We ran GGA-PBEsol on CoCu₂ intermetallic (space group P3̄m1) (P = 4 GPa) and found that its density of states within about 0.2 eV of the Fermi level is 0.774 states/eV per atom, its mean Fermi velocity is 3.947 10⁵ m/s, its spin polarisation near the Fermi level is -57.63 % and its largest spin moment on one atom is 1.588 μB.